crystal & space group & system & method & remark & result \\
\hline
Zr$_5$Ga$_2$C$_3$ & R$\bar{3}$m, rhombohedral & - & r2SCAN meta-GGA & - & Zr RMS displacement per axis at 0 K 0.032 Å; Ga RMS displacement per axis at 0 K 0.053 Å; C RMS displacement per axis at 0 K 0.053 Å \\
V$_2$WO$_8$ & Cm, monoclinic & - & r2SCAN meta-GGA & - & stiffness matrix element C$_{11}$ 297 GPa; stiffness matrix element C$_{12}$ 118 GPa; stiffness matrix element C$_{13}$ 66.1 GPa; stiffness matrix element C$_{22}$ 305 GPa; stiffness matrix element C$_{23}$ 60.2 GPa; stiffness matrix element C$_{33}$ 62.9 GPa \\
half-Heusler GdPdBi & - & at 300 kelvin & r2SCAN+rVV10 & - & median MFP of heat-carrying phonons 32 nm; median velocity of the phonons responsible for heat conduction 1.8 km/s; median τ$_{ph}$ (heat carriers) 14 ps \\
M'-HoTaO$_4$ & - & - & r2SCAN meta-GGA & - & Ho RMS displacement per axis at 0 K 0.029 Å; Ta RMS displacement per axis at 0 K 0.026 Å; O RMS displacement per axis at 0 K 0.054 Å \\
PdPtTeO$_6$ & P$\bar{3}$1c, trigonal & - & r2SCAN meta-GGA & - & isochoric specific heat capacity (298 K) 0.314 kJ/(kg K) \\
Nb$_2$Co$_2$GaBi & I$\bar{4}$2d, tetragonal & holes & r2SCAN with spin–orbit coupling & The undoped crystal's own electrons and holes change the coefficient by 10 μV/K or more up to 10¹⁹ per cm³ at 900 K, and the second set's often at heavier doping and lower temperature too. Those values hang on the gap, and on giving electrons and holes the same relaxation time. HSE06 gives these bands a gap of 1.25 eV & absolute Seebeck coefficient S(T = 600 K) at doping level N = 1e+18 cm⁻³ 781 μV K⁻¹; absolute Seebeck coefficient S(T = 600 K) at doping level N = 1e+19 cm⁻³ 583 μV K⁻¹; absolute Seebeck coefficient S(T = 600 K) at doping level N = 1e+20 cm⁻³ 389 μV K⁻¹; absolute Seebeck coefficient S(T = 600 K) at doping level N = 1e+21 cm⁻³ 211 μV K⁻¹ \\
SrCaSeS & R3m & - & r2SCAN and r2SCAN+rVV10 & - & wavenumber of the highest-lying longitudinal polar phonon 300 cm^-1 \\
ZnPdGaO$_4$ & C2/m, monoclinic & - & r2SCAN meta-GGA & - & vibrational free energy at 50 K 64 meV/atom; vibrational free energy at 100 K 62 meV/atom; vibrational free energy at 200 K 54 meV/atom; vibrational free energy at 298 K 38 meV/atom; vibrational free energy at 600 K -48 meV/atom; vibrational free energy at 1000 K -219 meV/atom \\
Sr2ZnP2 & Cmc21 & holes & r2SCAN with spin–orbit coupling & - & highest power factor normalised by the relaxation time at room temperature with a Seebeck coefficient of magnitude no less than 100 microvolts per K 3.7 ×10¹⁰ W/(m K² s); highest power factor normalised by the relaxation time at 600 K with a Seebeck coefficient of magnitude no less than 100 microvolts per K 16 ×10¹⁰ W/(m K² s) \\
fresnoite-type Rb$_2$V$_3$O$_8$ & - & - & r2SCAN+U & - & isochoric specific heat capacity (298 K) 0.542 kJ/(kg K) \\
half-Heusler DyNiSb & - & - & r2SCAN meta-GGA & - & max. thickness-shear k² 1.3 %; max. e31,f (clamped film) 0.43 C m⁻²; energy harvesting figure of merit in the optimum orientation 1.0 GPa \\
Cu$_2$BeSiS$_4$ & I$\bar{4}$2m, tetragonal & - & r2SCAN meta-GGA & - & longitudinal piezoelectric e constant maximised over direction 0.07 C m⁻²; maximum d$_{33}$ over all directions 0.6 pC/N; largest shear piezoelectric strain coefficient 1.8 pC/N; magnitude of d$_h$ 0.0 pC/N; piezoelectric voltage constant g$_{33}$ maximized over crystal orientation 8.2 mV m/N; highest electromechanical coupling constant K² (thickness mode) 0.0 % \\